Simulation summary

r2SCAN run on SnGa3Ni4Sr2 [#21], Fe atom occupying a Ni lattice site (site 2 of 3), on 1 of 12 sublattice sites finished: DOS within ~0.4 eV of EF = 0.588 states/eV per atom, spin polarisation in the vicinity of the Fermi level = -5.72 %, maximum spin magnetic moment on a single atom = 2.646 μ_B
PBEsol run on HfZn8 [I4/mmm], neutral H interstitial, 27-atom cell finished: DOS within ~0.4 eV of EF = 0.333 states/eV per atom
HSE12 run on GaAuSc [#187], neutral Au on the Ga site, supercell size: 36 atoms (remark: doubtful) finished: DOS within ~0.4 eV of EF = 0.253 states/eV per atom
HSE06 run on Mo2WGe3Si3 [#8], vanadium atom occupying a Mo lattice site (next to 6 Ge and 4 Si), on 1 of 6 sublattice sites finished: DOS within ~0.4 eV of EF = 0.171 states/eV per atom
PBEsol run on NiPdCo2 [#187] finished: DOS within ~0.4 eV of EF = 1.135 states/eV per atom, spin polarisation in the vicinity of the Fermi level = -66.79 %, maximum spin magnetic moment on a single atom = 1.803 μ_B
HSE06 run on Al3Co [#136], neutral vacant Al site (2-fold site), supercell size: 32 atoms finished: DOS within ~0.4 eV of EF = 0.243 states/eV per atom
PBEsol run on Zr5SeO7 [R3m] finished: DOS within ~0.4 eV of EF = 0.261 states/eV per atom, alloy formation enthalpy from the R-3m parent compounds Zr5O8 and Zr5Se8 = 65.52 meV/atom
r²SCAN+rVV10+SOC run on Sr2Pt4CuAl3 [P-4m2], Zn substituting for Al (4-fold site), 1 in 12 finished: DOS within ~0.4 eV of EF = 0.419 states/eV per atom